First-principles data

tetragonal Ba4AsTe2Br (I4/mmm) was studied in r2SCAN, where its formation energy equals -2.01 eV per atom.

Within PBEsol, Hf3TiSe8 (R-3m) (remark: doubtful: it includes the strain energy of another functional's geometry) is found to have a formation energy of -1.26 eV per atom.

Within r2SCAN, trigonal ordered Mg0.25Cd0.75S0.625Se0.375 (P3m1) is found to have a formation energy of -0.97 eV per atom.

rhombohedral Ir3Te4 (R-3m) was studied in LDA (remark: doubtful: it includes the strain energy of another functional's geometry), where its formation energy equals 0.11 eV per atom.